When Se_N (site 4 of 8) in Ge3N8Si3 (Cc) (on 1 of 16 sublattice sites) is calculated with PBEsol, the ΔE_sub is 5.7 eV. We ran PBEsol on the Hg2SSe (11-20) surface (P3m1) (slab thickness = 10.6 Å) and found that its ionization potential (IP) is 5.5 eV. When HfO8Ti2V (Pm) is calculated with MACE-MPA-0 (machine-learned potential), the average volume per atom is 18 A^3/atom. We ran r2SCAN+D3(BJ) on Hf_Ti in MoS4Ti (P-6m2) (on 1 of 4 sublattice sites) and found that its a-axis length is 3.268 Å, its unit-cell edge length c is 12.18 Å, its average distance from the impurity site to the 6 nearest atoms is 2.484 Å and its relative variation of the volume per atom is 1.875 %. We ran r2SCAN on 2H-MoS2 (P6_3/mmc) ((0001) biaxial strain, ε∥ = +2%) and found that its calculated maximum gap around the Fermi energy is 0.733 eV and its calculated ε(lowest unoccupied) − ε(highest occupied) is 0.733 eV. We ran r2SCAN+rVV10 on a sheet of In2SeS (Pm) (1 layer) and found that its conduction band minimum below the vacuum level is 4.3 eV. When BaCd4P4Sr (P-1) is calculated with HSEsol, the calculated maximum gap around the Fermi energy is 1.348 eV and the calculated ε(lowest unoccupied) − ε(highest occupied) is 1.348 eV. We ran LDA on a neutral Bi-on-Sb antisite (next to 1 Se and 5 Te) in Bi2Sb2SeTe5 (P1) (30-atom cell, from the pure elements) and found that its formation energy E_f is -0.2 eV.